Computed values

amorphous SiO₂ surface with an OH density of 4.1 nm⁻², reaction O-[C8H11O2Si]* + HfCp(NMe2)3 → O-Hf(C5H5)(NMe2)2* + [C8H11O2Si]NMe2 (HfCp(NMe2)3 = (cyclopentadienyl)tris(dimethylamido)hafnium) at a full inhibitor layer of trimethoxy(phenyl)silane (bound by SiPh(OMe)3 + H* → SiC8H11O2* + CH4O; 2.1 per nm²), less one molecule per cell,, surface cell area 1.45 nm² by ωB97M-V//r²SCAN+rVV10 (remark: not checked against measurements; an unconfirmed saddle; one patch of a glass that a learned potential made; the reference layer relaxed to a lower form; the slab has a lower form) => transition-state energy relative to the separated reactants 0.41 eV, surface reaction barrier starting from the adsorbed state 1.61 eV
amorphous WO₃ with 4.1 × 10¹⁴ OH/cm² (model of W native oxide), reaction RuCpEt(CO)2 → Ru(C5H5)(CO)2* + Et* (RuCpEt(CO)2 = dicarbonyl(cyclopentadienyl)(ethyl)ruthenium), surface cell area 1.46 nm² by r²SCAN+rVV10 (remark: this method missed its lab check on barriers; from a constrained structure, not a true saddle; one patch of a glass that a learned potential made) => surface reaction barrier starting from the adsorbed state 0.91 eV, transition-state energy relative to the separated reactants 0.10 eV
surface reaction Ru(TMM)(CO)(ads) → Ru(CO)(ads) + TMM(ads) on Ru(0001), tmm: trimethylenemethane by harmonic transition-state theory on r²SCAN+rVV10//rev-vdW-DF2 (remark: the same calculation in rev-vdW-DF2 missed its lab check on barriers; close to its periodic image, so may depend on the cell's size) => log10(k1/s⁻¹), forward step, T = 200 °C 3.3, log10(k1/s⁻¹), forward step, T = 300 °C 4.9, log10(k1/s⁻¹), forward step, T = 400 °C 6.0, log10 of the reverse rate constant in s⁻¹ at 300 °C, per site at unit coverages 7.1
amorphous indium zinc oxide with an atomic In:Zn ratio of 1:2, Zn atom (bonded to 4 O at 1.95 to 2.00 Å) (the lower in coupling of 2 such), defect-free, melt-quenched sample 1 by r²SCAN with semicore states (remark: such values missed their lab check; a learned potential made the glass) => C_Q(⁶⁷Zn) -14.3 MHz
(Ba + F)-doped rutile TiO₂ (8-f.u. cell, 1 Ti replaced with Ba, 2 O replaced with F), single-domain Imm2 phase, lowest-energy configuration sampled, clamped at its stress-free lattice, 0 K, parent rutile axes ordered a ≤ b by r²SCAN+rVV10 with PBEsol's Born charges and ε∞ (remark: this method missed its lab check; the rutile cell is partly reconstructed; undoped rutile TiO2 comes out much too soft) => directionally averaged static relative permittivity εr 30.7, εs along a 32.0, static relative permittivity along the b axis 32.0, zero-frequency relative permittivity for E ∥ c 28.3
amorphous Si3N4 with 4.3 NH2 and 4.3 NH per nm², reaction NH2* + Si(nBu)(OH)3 → C4H11O3Si* + NH3 (Si(nBu)(OH)3 = butyltrihydroxysilane), 1.16 nm² cell, gas at 10 Pa by transition-state theory on ωB97M-V//r²SCAN+rVV10 (remark: r2SCAN+rVV10 missed its lab check on sticking probabilities; its edge-sharing tetrahedra may be unusually reactive; one patch of a glass that a learned potential made; the slab has a lower form; with estimated vibrations) => activation energy for reaction out of the adsorbed state from the Arrhenius equation at 250 °C 1.12 eV, base-10 logarithm of the unimolecular rate constant from the adsorbed state in s⁻¹ at 250 °C 1.5, log10 of the rate constant of the reverse reaction in s⁻¹ at 250 °C -1.8, decadic logarithm of the reaction probability per incident molecule at 250 °C -6.0
(2×1)-reconstructed Si(100) surface with one Si–OH and one Si–H per dimer, all Si–OH on the same side of the row, surface Si atom (bonded to H and 2 Si, and to C of the adsorbate; 1.4 Å below the adsorbate-free surface's top heavy atom) beside reacted CF3COOH (inserted into a surface Si-Si bond), adsorption density 0.85 nm⁻² by r²SCAN on r²SCAN+rVV10 geometries (remark: other products may be lower) => net Bader charge of the silicon atom in the ground state 1.17 e, final-state Bader charge of Si, including the core-hole charge -0.02 e
hydroxylated monoclinic ZrO₂ (1̄11) surface with a bridging OH density of 4.5 nm⁻², reaction Mo(CO)6 → MoC6O6* (in which its C bonds to the surface's O), surface cell area 1.33 nm² by r²SCAN+rVV10 (remark: not checked against measurements) => energy of the adsorbed products relative to the separated reactants -0.63 eV
bare Mo(110) versus AlN(0001), with NH₂ on three in four of the top Al atoms and NH₃ on the rest, initial uptake of MoCl5 after the inhibitor (dimethylamino)trimethylsilane (100 Pa; a layer with a one-molecule gap in each cell wherever it stays), at 10 Pa precursor by transition-state theory on rev-vdW-DF2//r²SCAN+rVV10 (no better than guessing on published processes) (remark: this method missed its lab check on sticking probabilities; first steps on ideal surfaces, not a film's selectivity; this approach missed its lab check on selectivity; uptake on AlN may be too low; uptake on Mo(110) may be too high) => base-10 logarithm of the uptake rate on Mo(110) relative to AlN at 250 °C 4.6, base-10 logarithm of the uptake rate on Mo(110) relative to AlN at 400 °C 4.7, base-10 logarithm of the uptake rate on Mo(110) relative to AlN at 550 °C 4.7
(W, N)-codoped TiO₂ in the α-PbO₂ structure (1 W_Ti + 2 N_O in 8 f.u.), relaxed to zero stress, lowest-energy configuration sampled by PBEsol (remark: the same calculation in r2SCAN+rVV10 missed its lab check; these methods wrongly put other TiO2 phases below rutile; the α-PbO2-type cell's phonons weren't tested) => energy difference ΔE relative to the rutile structure -17.2 meV per formula unit
pre-reaction complex of the gas-phase insertion RhCl(CO)₂ + SiCl₂ → Rh(SiCl₃)(CO)₂, singlet state by r²SCAN-D4//ωB97X-D3(BJ) (remark: not checked against measurements) => H_rel (298 K, separated reactants as zero) -136.9 kJ mol⁻¹
clean TiSi₂(001) with the C54 structure, reaction Hf(NMe2)4 → C8H23HfN4* + H* (by C-H scission; Hf(NMe2)4 = tetrakis(dimethylamido)hafnium) at a full inhibitor layer of pyridine (bound by pyridine → C5H4N* + H*; 3.8 per nm²), less one molecule per cell,, surface cell area 1.57 nm² by rev-vdW-DF2//r²SCAN+rVV10 (remark: not checked against measurements; from a constrained structure, not a true saddle; its electronic state is in doubt; the slab has a lower form) => transition-state energy relative to the separated reactants 1.00 eV, surface reaction barrier starting from the adsorbed state 1.83 eV, shift of the transition-state energy by the inhibitor, inhibited less uninhibited surface, each at its best site 3.25 eV
pristine m-HfO₂(001), ordered monolayer of the phosphonic acid C10H6F17O3P (R-PO(OH)2 → RPO3H* + H*, R = 1H,1H,2H,2H-perfluorodecyl, H* on a surface anion), 1.9 molecules per square nanometre, with 1 in the computational cell by BEEF-vdW on rev-vdW-DF2 geometries (remark: this kind of calculation missed its lab check; such changes were mostly too negative; protons moved, so the layer isn't quite the equation's product; includes a rearrangement of the surface; the reference surface relaxed to a lower form) => work function shift relative to the uncoated surface, from the vacuum potential step in the absence of band bending -0.75 eV
monoclinic HfO₂, space group P21/c, doped with magnesium (3.12% of cation sites) and containing 1.56% compensating oxygen vacancies, coherent with the (001) plane of the polar phase at +2% biaxial strain, in its own most stable orientation, one SQS supercell (Hf₃₁MgO₆₃) by r2SCAN (remark: not checked against measurements) => min(apc, bpc, cpc) 5.128 angstrom, bpc (apc ≤ bpc ≤ cpc) 5.129 angstrom, maximum pseudocubic lattice parameter 5.344 angstrom
cleavage of the Ga–P bond by aqueous OH⁻ in the Ga(OH)₂(H₂O)-PH₂ cluster model of GaP, hydrolytic pathway, 1 M etchant, 6 added explicit waters by ωB97M-V/SMD//B3LYP-D4 (remark: this method missed its lab check; includes the metal's uptake of water; the metal may hold too few waters) => reactant-complex free energy at 25 °C, referenced to the free reactants -57.0 kJ mol⁻¹, Gibbs energy of the first transition state relative to the separated reactants (Ga-P breaks, 25 °C) 26.7 kJ/mol, Gibbs energy of the intermediate relative to the separated reactants (with the bond broken and no new group other than water on the metal, 25 °C) 18.6 kJ/mol, Gibbs energy ΔG of the post-reactive complex relative to the reactants at infinite separation (25 °C) -65.3 kJ mol⁻¹
one V atom on free-standing monolayer h-BN with a four-atom hole (one N and its three neighbours) whose 6 rim atoms are replaced by O by r²SCAN+rVV10 (remark: not checked against measurements; assumes that the spin changes freely) => permeation barrier across the sheet, referenced to the landing site 0.15 eV